DFT results

[r2SCAN] low-density amorphous InGaZnO4 (4.75 g/cm³), Ga atom (bonded to 4 O at 1.81 to 1.93 Å), sample 1, generated by quenching, no defect introduced (remark: such values missed their lab check; a learned potential made the glass): ⁷¹Ga QCC (C_Q) = 18.0 MHz, electric-field-gradient (EFG) asymmetry η = 0.82
[r2SCAN-D4//ωB97X-D3(BJ)] the reactant complex of the gas-phase reaction HfCl4 + cyclo[NHSiH2NHSiH2] → Hf(NHSiH2NHSiH2Cl)Cl3, singlet; second reactant: a molecular model of a silazane ring of two Si; surface modeled: silicon nitride (remark: not checked against measurements; a structure keeps a stray imaginary mode): 298 K enthalpy referenced to the isolated reactants = -80.8 kJ mol⁻¹